At the r2SCAN level, LaSnGe (Cmcm) shows a magnetic moment per atom of 0.00 Bohr magnetons per atom.

At the r²SCAN+rVV10 level, the (001) surface plane of CsPa$_3$O$_2$N$_4$ (P2$_1$/c) shows a surface energy per unit area of 0.54 J m⁻².

At the r²SCAN+rVV10 level, Lu$_2$ZnSe$_4$ (P6$_3$mc) shows a magnetic moment per atom of 0.00 Bohr magnetons per atom.

At the r2SCAN level, Ba2La5Cu10Au2 (R-3m) shows a formation energy per atom of -0.29 eV atom⁻¹.

At the r²SCAN+rVV10 level, the (10$\bar{1}$2) surface plane of RbNbSeS (P6$_3$mc) (remark: may be polar) shows a surface energy per unit area of 0.94 J m⁻².

At the r2SCAN level, Lu$_6$Nb$_3$C$_8$ (P1) shows a ρ of 9.74 g/cm3, an E$_{hull}$ (compound itself excluded from the hull) of 21 meV atom⁻¹, an E$_{coh}$ per atom of 6.86 eV atom⁻¹ and a DOS at the Fermi level of 0.17 per eV per atom.

At the a hydrogen-like model (on r²SCAN's band mass) level, a P$_{Te}$ center in ZnBeTe$_2$ (I$\bar{4}$2d) (remark: a hydrogen-like estimate) shows a P acceptor transition level relative to the VBM of 0.09 eV and a distance of the deepest charge transition level from the closer band edge of 0.09 eV.

At the PBEsol level, SrMgCdP$_2$ (C2/m) shows a ρ of 4.16 g/cm3 and an E$_{hull}$ (compound itself excluded from the hull) of 8 meV atom⁻¹.

According to PBEsol, YSn$_4$Te$_2$ (P$\bar{3}$m1) has a volume of 35.5 Å^3/atom.

According to r²SCAN+rVV10, MgHgCd$_2$Se$_4$ (I$\bar{4}$2m) has an incompressibility of 53 GPa.

According to r2SCAN, NaSrZnSiC$_6$ (P$\bar{3}$m1) has a magnetic moment per atom of 0.00 Bohr magnetons per atom.

According to r2SCAN, Ti$_4$GaC$_3$Te (R3m) has a volume of 13.5 Å^3/atom.